First-principles data

Compound  Case  Method  Remark  Result
splitting of Si(OSiH3)2(CH3)–OSiH3 (a cluster mimicking low-k organosilica) at the Si–O bond by HF2⁻ under aqueous conditions  1 M etchant, 3 more waters treated explicitly, associative channel  LC-ωPBE-D3(BJ)/SMD//B3LYP-D4  this method missed its lab check  Gibbs free energy barrier at 25 °C (largest rise from the reactants or any preceding minimum) 71.8 kJ/mol; log₁₀(k_TST/s⁻¹) per bond (25 °C, [etchant] = 1 M) 0.2
aqueous cleavage of the Si-O bond of Si(OH)3-OCH3 (a cluster model of deposited SiO2) by HF  3 additional explicit water molecules, 1 M etchant, associative pathway, not the lowest path found  ωB97M-V/C-PCM//B3LYP-D4  this method missed its lab check  Gibbs free energy barrier at 25 °C (largest rise from the reactants or any preceding minimum) 89.2 kJ/mol